Relaxed structures from a DFT study of these cases, among others:
- a parallel bilayer of GaSe-type AlSe on PtSe2 in AbC AbbA stacking; sites lettered from the bottom, anions in capitals, strained to a common lattice
- a parallel bilayer of GaSe-type AlSe on PtSe2 in AbC BccB stacking; sites lettered from the bottom, anions in capitals, strained to a common lattice
- a parallel bilayer of GaSe-type AlSe on PtSe2 midway between AbC AbbA and AbC BccB stacking; sites lettered from the bottom, anions in capitals, strained to a common lattice
- a parallel bilayer of GaSe-type AlSe on PtSe2 in AbC CaaC stacking; sites lettered from the bottom, anions in capitals, strained to a common lattice
- a parallel bilayer of GaSe-type AlSe on PtSe2 sliding from AbC AbbA to AbC BccB stacking; sites lettered from the bottom, anions in capitals, strained to a common lattice
- a parallel bilayer of GaSe-type AlSe on PtSe2 with its upper layer shifted 1/6 of the cell's long diagonal from AbC CaaC stacking; sites lettered from the bottom, anions in capitals, strained to a common lattice
- a parallel bilayer of GaSe-type AlSe on PtSe2 with its upper layer shifted 5/12 of the cell's long diagonal from AbC CaaC stacking; sites lettered from the bottom, anions in capitals, strained to a common lattice
- a parallel bilayer of GaSe-type AlSe on PtSe2 with its upper layer shifted 7/12 of the cell's long diagonal from AbC CaaC stacking; sites lettered from the bottom, anions in capitals, strained to a common lattice

They can include metastable forms, forms that only their symmetry keeps from distorting, and reference structures, such as a clean host or a free molecule. Many lattices were held, and may come from another functional.

A free-standing sheet (2 Al and 2 Se atoms), relaxed in r2SCAN+rVV10:
4
Lattice="3.2164 -1.857 0 3.2164 1.857 0 0 0 19" pbc="T T F"
Se 0 0 7.052
Al 2.144 0 8.211
Al 2.144 0 10.789
Se 0 0 11.948

A free-standing sheet (2 Al, 1 Pt and 4 Se atoms), relaxed in r2SCAN+rVV10:
7
Lattice="3.2164 -1.857 0 3.2164 1.857 0 0 0 25" pbc="T T F"
Se 0 0 6.776
Pt 2.144 0 8.088
Se 4.289 0 9.401
Se 4.289 0 13.304
Al 0 0 14.464
Al 0 0 17.041
Se 4.289 0 18.2

A free-standing sheet (2 Al, 1 Pt and 4 Se atoms), relaxed in r2SCAN+rVV10 with the layers' lateral shift held:
7
Lattice="3.2164 -1.857 0 3.2164 1.857 0 0 0 25" pbc="T T F"
Se 0.001 0 6.926
Pt 2.146 0 8.239
Se 4.286 0 9.55
Se 5.375 0 13.172
Al 1.083 0 14.332
Al 1.06 0 16.91
Se 5.348 0 18.069

A free-standing sheet (2 Al, 1 Pt and 4 Se atoms), relaxed in r2SCAN+rVV10:
7
Lattice="3.2164 -1.857 0 3.2164 1.857 0 0 0 25" pbc="T T F"
Se 0 0 7.128
Pt 2.144 0 8.443
Se 4.289 0 9.751
Se 0 0 12.956
Al 2.144 0 14.114
Al 2.144 0 16.693
Se 0 0 17.852

A free-standing sheet (2 Al, 1 Pt and 4 Se atoms), relaxed in r2SCAN+rVV10 with the layers' lateral shift held:
7
Lattice="3.2164 -1.857 0 3.2164 1.857 0 0 0 25" pbc="T T F"
Se 0 0 7.081
Pt 2.143 0 8.395
Se 4.29 0 9.705
Se 0.53 0 13.008
Al 2.677 0 14.167
Al 2.685 0 16.746
Se 0.541 0 17.904

A free-standing sheet (2 Al, 1 Pt and 4 Se atoms), relaxed in r2SCAN+rVV10 with the layers' lateral shift held:
7
Lattice="3.2164 -1.857 0 3.2164 1.857 0 0 0 25" pbc="T T F"
Se 0 0 7.055
Pt 2.143 0 8.369
Se 4.289 0 9.68
Se 1.073 0 13.033
Al 3.218 0 14.192
Al 3.215 0 16.77
Se 1.071 0 17.929

A free-standing sheet (2 Al, 1 Pt and 4 Se atoms), relaxed in r2SCAN+rVV10 with the layers' lateral shift held:
7
Lattice="3.2164 -1.857 0 3.2164 1.857 0 0 0 25" pbc="T T F"
Se 0.001 0 7.067
Pt 2.144 0 8.38
Se 4.288 0 9.691
Se 1.614 0 13.019
Al 3.758 0 14.178
Al 3.747 0 16.756
Se 1.602 0 17.915

A free-standing sheet (2 Al, 1 Pt and 4 Se atoms), relaxed in r2SCAN+rVV10:
7
Lattice="3.2164 -1.857 0 3.2164 1.857 0 0 0 25" pbc="T T F"
Se 0 0 7.085
Pt 2.144 0 8.399
Se 4.289 0 9.71
Se 2.144 0 12.988
Al 4.289 0 14.147
Al 4.289 0 16.725
Se 2.144 0 17.884

A free-standing sheet (2 Al, 1 Pt and 4 Se atoms), relaxed in r2SCAN+rVV10 with the layers' lateral shift held:
7
Lattice="3.2164 -1.857 0 3.2164 1.857 0 0 0 25" pbc="T T F"
Se 6.432 0 6.927
Pt 2.143 0 8.24
Se 4.291 0 9.552
Se 3.201 0 13.171
Al 5.349 0 14.331
Al 5.374 0 16.909
Se 3.23 0 18.068

A free-standing sheet (1 Pt and 2 Se atoms), relaxed in rev-vdW-DF2:
3
Lattice="3.2338 -1.867 0 3.2338 1.867 0 0 0 17" pbc="T T F"
Se 0 0 7.181
Pt 2.156 0 8.5
Se 4.312 0 9.819

A free-standing sheet (2 Al and 2 Se atoms), relaxed in rev-vdW-DF2:
4
Lattice="3.2338 -1.867 0 3.2338 1.867 0 0 0 19" pbc="T T F"
Se 0 0 7.03
Al 2.156 0 8.211
Al 2.156 0 10.789
Se 0 0 11.97

A free-standing sheet (2 Al, 1 Pt and 4 Se atoms), relaxed in rev-vdW-DF2:
7
Lattice="3.2338 -1.867 0 3.2338 1.867 0 0 0 25" pbc="T T F"
Se 0 0 6.815
Pt 2.156 0 8.134
Se 4.312 0 9.454
Se 4.312 0 13.235
Al 0 0 14.419
Al 0 0 16.999
Se 4.312 0 18.18

A free-standing sheet (2 Al, 1 Pt and 4 Se atoms), relaxed in rev-vdW-DF2 with the layers' lateral shift held:
7
Lattice="3.2338 -1.867 0 3.2338 1.867 0 0 0 25" pbc="T T F"
Se 0.001 0 6.956
Pt 2.158 0 8.276
Se 4.309 0 9.594
Se 5.407 0 13.11
Al 1.091 0 14.293
Al 1.063 0 16.873
Se 5.374 0 18.054

A free-standing sheet (2 Al, 1 Pt and 4 Se atoms), relaxed in rev-vdW-DF2:
7
Lattice="3.2338 -1.867 0 3.2338 1.867 0 0 0 25" pbc="T T F"
Se 0 0 7.179
Pt 2.156 0 8.503
Se 4.312 0 9.816
Se 0 0 12.877
Al 2.156 0 14.058
Al 2.156 0 16.639
Se 0 0 17.82

A free-standing sheet (2 Al, 1 Pt and 4 Se atoms), relaxed in rev-vdW-DF2 with the layers' lateral shift held:
7
Lattice="3.2338 -1.867 0 3.2338 1.867 0 0 0 25" pbc="T T F"
Se 0 0 7.129
Pt 2.154 0 8.452
Se 4.314 0 9.766
Se 0.529 0 12.931
Al 2.689 0 14.114
Al 2.702 0 16.695
Se 0.547 0 17.876

A free-standing sheet (2 Al, 1 Pt and 4 Se atoms), relaxed in rev-vdW-DF2 with the layers' lateral shift held:
7
Lattice="3.2338 -1.867 0 3.2338 1.867 0 0 0 25" pbc="T T F"
Se 0 0 7.086
Pt 2.155 0 8.407
Se 4.313 0 9.724
Se 1.077 0 12.969
Al 3.234 0 14.152
Al 3.234 0 16.733
Se 1.078 0 17.914

A free-standing sheet (2 Al, 1 Pt and 4 Se atoms), relaxed in rev-vdW-DF2 with the layers' lateral shift held:
7
Lattice="3.2338 -1.867 0 3.2338 1.867 0 0 0 25" pbc="T T F"
Se 0.001 0 7.093
Pt 2.156 0 8.414
Se 4.311 0 9.731
Se 1.623 0 12.958
Al 3.779 0 14.141
Al 3.767 0 16.722
Se 1.611 0 17.903

A free-standing sheet (2 Al, 1 Pt and 4 Se atoms), relaxed in rev-vdW-DF2:
7
Lattice="3.2338 -1.867 0 3.2338 1.867 0 0 0 25" pbc="T T F"
Se 0 0 7.109
Pt 2.156 0 8.43
Se 4.312 0 9.748
Se 2.156 0 12.929
Al 4.312 0 14.112
Al 4.312 0 16.693
Se 2.156 0 17.873

A free-standing sheet (2 Al, 1 Pt and 4 Se atoms), relaxed in rev-vdW-DF2 with the layers' lateral shift held:
7
Lattice="3.2338 -1.867 0 3.2338 1.867 0 0 0 25" pbc="T T F"
Se 6.466 0 6.953
Pt 2.154 0 8.273
Se 4.314 0 9.592
Se 3.217 0 13.112
Al 5.377 0 14.295
Al 5.404 0 16.875
Se 3.249 0 18.056

A free-standing sheet (1 Pt and 2 Se atoms), relaxed in optB86b-vdW:
3
Lattice="3.2302 -1.8649 0 3.2302 1.8649 0 0 0 17" pbc="T T F"
Se 0 0 7.18
Pt 2.153 0 8.5
Se 4.307 0 9.82

A free-standing sheet (2 Al and 2 Se atoms), relaxed in optB86b-vdW:
4
Lattice="3.2302 -1.8649 0 3.2302 1.8649 0 0 0 19" pbc="T T F"
Se 0 0 7.028
Al 2.153 0 8.211
Al 2.153 0 10.789
Se 0 0 11.972

A free-standing sheet (2 Al, 1 Pt and 4 Se atoms), relaxed in optB86b-vdW:
7
Lattice="3.2302 -1.8649 0 3.2302 1.8649 0 0 0 25" pbc="T T F"
Se 0 0 6.812
Pt 2.153 0 8.133
Se 4.307 0 9.454
Se 4.307 0 13.233
Al 0 0 14.419
Al 0 0 16.999
Se 4.307 0 18.182

A free-standing sheet (2 Al, 1 Pt and 4 Se atoms), relaxed in optB86b-vdW with the layers' lateral shift held:
7
Lattice="3.2302 -1.8649 0 3.2302 1.8649 0 0 0 25" pbc="T T F"
Se 0.001 0 6.952
Pt 2.156 0 8.273
Se 4.304 0 9.593
Se 5.402 0 13.109
Al 1.09 0 14.294
Al 1.061 0 16.874
Se 5.367 0 18.058

A free-standing sheet (2 Al, 1 Pt and 4 Se atoms), relaxed in optB86b-vdW:
7
Lattice="3.2302 -1.8649 0 3.2302 1.8649 0 0 0 25" pbc="T T F"
Se 0 0 7.167
Pt 2.153 0 8.492
Se 4.307 0 9.806
Se 0 0 12.882
Al 2.153 0 14.066
Al 2.153 0 16.647
Se 0 0 17.831

A free-standing sheet (2 Al, 1 Pt and 4 Se atoms), relaxed in optB86b-vdW with the layers' lateral shift held:
7
Lattice="3.2302 -1.8649 0 3.2302 1.8649 0 0 0 25" pbc="T T F"
Se 0 0 7.12
Pt 2.152 0 8.444
Se 4.309 0 9.76
Se 0.529 0 12.934
Al 2.686 0 14.119
Al 2.699 0 16.699
Se 0.546 0 17.883

A free-standing sheet (2 Al, 1 Pt and 4 Se atoms), relaxed in optB86b-vdW with the layers' lateral shift held:
7
Lattice="3.2302 -1.8649 0 3.2302 1.8649 0 0 0 25" pbc="T T F"
Se 0 0 7.08
Pt 2.152 0 8.403
Se 4.308 0 9.721
Se 1.076 0 12.97
Al 3.231 0 14.155
Al 3.23 0 16.736
Se 1.077 0 17.919

A free-standing sheet (2 Al, 1 Pt and 4 Se atoms), relaxed in optB86b-vdW with the layers' lateral shift held:
7
Lattice="3.2302 -1.8649 0 3.2302 1.8649 0 0 0 25" pbc="T T F"
Se 0.001 0 7.087
Pt 2.153 0 8.409
Se 4.306 0 9.728
Se 1.621 0 12.959
Al 3.774 0 14.144
Al 3.762 0 16.725
Se 1.609 0 17.908

A free-standing sheet (2 Al, 1 Pt and 4 Se atoms), relaxed in optB86b-vdW:
7
Lattice="3.2302 -1.8649 0 3.2302 1.8649 0 0 0 25" pbc="T T F"
Se 0 0 7.104
Pt 2.153 0 8.427
Se 4.307 0 9.746
Se 2.153 0 12.928
Al 4.307 0 14.114
Al 4.307 0 16.694
Se 2.153 0 17.878

A free-standing sheet (2 Al, 1 Pt and 4 Se atoms), relaxed in optB86b-vdW with the layers' lateral shift held:
7
Lattice="3.2302 -1.8649 0 3.2302 1.8649 0 0 0 25" pbc="T T F"
Se 6.459 0 6.949
Pt 2.152 0 8.271
Se 4.309 0 9.591
Se 3.213 0 13.111
Al 5.37 0 14.296
Al 5.399 0 16.876
Se 3.246 0 18.059

A free-standing sheet (2 Al, 1 Pt and 4 Se atoms), relaxed in LDA:
7
Lattice="3.1931 -1.8435 0 3.1931 1.8435 0 0 0 25" pbc="T T F"
Se 0 0 6.888
Pt 2.129 0 8.179
Se 4.257 0 9.47
Se 4.257 0 13.206
Al 0 0 14.38
Al 0 0 16.941
Se 4.257 0 18.112

A free-standing sheet (2 Al, 1 Pt and 4 Se atoms), relaxed in LDA with the layers' lateral shift held:
7
Lattice="3.1931 -1.8435 0 3.1931 1.8435 0 0 0 25" pbc="T T F"
Se 0 0 7.035
Pt 2.13 0 8.327
Se 4.256 0 9.618
Se 5.334 0 13.075
Al 1.073 0 14.25
Al 1.054 0 16.812
Se 5.311 0 17.983

A free-standing sheet (2 Al, 1 Pt and 4 Se atoms), relaxed in LDA:
7
Lattice="3.1931 -1.8435 0 3.1931 1.8435 0 0 0 25" pbc="T T F"
Se 0 0 7.312
Pt 2.129 0 8.609
Se 4.257 0 9.894
Se 0 0 12.802
Al 2.129 0 13.976
Al 2.129 0 16.54
Se 0 0 17.711

A free-standing sheet (2 Al, 1 Pt and 4 Se atoms), relaxed in LDA with the layers' lateral shift held:
7
Lattice="3.1931 -1.8435 0 3.1931 1.8435 0 0 0 25" pbc="T T F"
Se 0 0 7.247
Pt 2.127 0 8.542
Se 4.259 0 9.829
Se 0.523 0 12.868
Al 2.655 0 14.043
Al 2.669 0 16.606
Se 0.54 0 17.777

A free-standing sheet (2 Al, 1 Pt and 4 Se atoms), relaxed in LDA with the layers' lateral shift held:
7
Lattice="3.1931 -1.8435 0 3.1931 1.8435 0 0 0 25" pbc="T T F"
Se 0 0 7.19
Pt 2.128 0 8.483
Se 4.258 0 9.773
Se 1.064 0 12.917
Al 3.194 0 14.091
Al 3.193 0 16.654
Se 1.064 0 17.825

A free-standing sheet (2 Al, 1 Pt and 4 Se atoms), relaxed in LDA with the layers' lateral shift held:
7
Lattice="3.1931 -1.8435 0 3.1931 1.8435 0 0 0 25" pbc="T T F"
Se 0 0 7.201
Pt 2.129 0 8.494
Se 4.257 0 9.784
Se 1.603 0 12.903
Al 3.731 0 14.078
Al 3.719 0 16.641
Se 1.59 0 17.812

A free-standing sheet (2 Al, 1 Pt and 4 Se atoms), relaxed in LDA:
7
Lattice="3.1931 -1.8435 0 3.1931 1.8435 0 0 0 25" pbc="T T F"
Se 0 0 7.218
Pt 2.129 0 8.511
Se 4.257 0 9.802
Se 2.129 0 12.873
Al 4.257 0 14.048
Al 4.257 0 16.61
Se 2.129 0 17.781

A free-standing sheet (2 Al, 1 Pt and 4 Se atoms), relaxed in LDA with the layers' lateral shift held:
7
Lattice="3.1931 -1.8435 0 3.1931 1.8435 0 0 0 25" pbc="T T F"
Se 0 0 7.035
Pt 2.127 0 8.326
Se 4.259 0 9.618
Se 3.18 0 13.075
Al 5.311 0 14.25
Al 5.334 0 16.812
Se 3.205 0 17.983

A free-standing sheet (2 Al, 1 Pt and 4 Se atoms), relaxed in r2SCAN+rVV10 with the layers' lateral shift held:
7
Lattice="3.2164 -1.857 0 3.2164 1.857 0 0 0 25" pbc="T T F"
Se 3.217 1.856 6.991
Pt 2.144 -0.002 8.304
Se 4.289 0.003 9.616
Se 1.073 0.449 13.094
Al 3.218 0.453 14.254
Al 3.215 0.477 16.832
Se 1.071 0.478 17.991
